First-principles data

crystal	case	method	remark	result
adsorbed CHNH2 on Si/Ti-terminated Ti5Si3(0001)	-	r²SCAN+rVV10//rev-vdW-DF2	the same calculation in rev-vdW-DF2 missed its lab check; run without spin, with rev-vdW-DF2's change with spin added; the program warned about an electronic state	ΔEf (vs. CH4(g), NH3(g), H2(g)) -0.14 eV
decomposition of adsorbed Ta(NH)F5 to adsorbed Ta(NH)F4 and adsorbed F on the nitrogen-terminated (10-11) face of ε-TaN	-	harmonic transition-state theory on r²SCAN+rVV10//rev-vdW-DF2	the same calculation in rev-vdW-DF2 missed its lab check on barriers; the barrier may be far too high, as the path may not begin at the reactant's lowest pose	log10(kf/s⁻¹) at 200 °C 6.9; log10(kf/s⁻¹) at 300 °C 7.9; log10(kf/s⁻¹) at 400 °C 8.7; log10 of the backward rate constant in site⁻¹ s⁻¹ at 300 °C and unit coverages -2.6
Si(001)-2×1 surface without adsorbates	band of the rock of SiH3 bonded to Ge (2 modes per cell) at the reacting site after the step SiH4(g) → SiH3* + H* (at neighbouring atoms of two dimers in one row (bare Ge and bare Ge)), 2.4 nm² supercell	r²SCAN+rVV10	not checked against measurements; this method's intensities are noisy on Si and Ge, and weak ones by twofold or more; the product may have lower forms	integrated IR absorption intensity per cell, polarised along the surface normal 0.6 km/mol
Ru(0001)-p(2×2)-O (θ = 1/4, hcp sites)	Mo atom (in Cl4Mo; bonded to 4 Cl, and to 3 Ru of the surface) of reacted MoCl5 (split into Cl4Mo (on Ru) and Cl (on Ru)), areal coverage of 0.99 per square nanometer	r²SCAN+rVV10	other products may be lower	shortest Mo–Cl bond 2.31 angstrom; largest bonded Mo–Cl distance 2.43 angstrom; Mo–Ru bond length to the surface 2.66 angstrom; height along the surface normal, measured from the adsorbate-free slab's topmost heavy atom 1.0 angstrom
amorphous phase of In-Ga-Zn-O with 4:1:1 cation stoichiometry	Ga atom (bonded to 4 O at 1.83 to 1.89 Å), pristine structure from quench run 3	DFT (r2SCAN)	such values missed their lab check; a learned potential made the glass	⁷¹Ga NMR quadrupolar coupling parameter C_Q -9.1 MHz; quadrupole asymmetry parameter η 0.38
Co(CH3CH(CH3)NCHCHNC(CH3)CH3) fragment adsorbed on the (110) surface of CoAl terminated by both aluminum and cobalt	-	rev-vdW-DF2	-	sum of net atomic Bader charges over the adsorbate -0.90 e; adsorbate-induced work function change, one adsorbate per 1.6 nm² -1.16 eV; highest harmonic wavenumber of the adsorbate 3057 1/cm
OH-terminated α-cristobalite SiO2(101) with 4.9 OH nm⁻² as single silanols	reaction O-H* + InCl3 → O-InCl2* + HCl (first ligand exchange), 1.63 nm² surface cell	transition-state theory on r²SCAN+rVV10	this method missed its lab check on barriers; the products lie above the transition state	decadic logarithm of the unimolecular rate constant (s⁻¹) for reaction of the adsorbed complex at 100 °C 4.5; decadic logarithm of the unimolecular rate constant (s⁻¹) for reaction of the adsorbed complex at 200 °C 6.1; decadic logarithm of the unimolecular rate constant (s⁻¹) for reaction of the adsorbed complex at 300 °C 7.1; decadic logarithm of the unimolecular rate constant (s⁻¹) for reaction of the adsorbed complex at 400 °C 7.8
AlH3(NEtMe2) adsorbed on hydroxylated α-Al2O3(0001), with 15.3 bridging OH per nm²	molecularly adsorbed at 0.73 per nm²	r²SCAN+rVV10	-	deformation energy of the surface 0.30 eV; adsorbate distortion energy 0.55 eV; ΔE_int of the deformed adsorbate and slab -2.00 eV; nonlocal correlation contribution to the adsorption energy (dispersion) -0.35 eV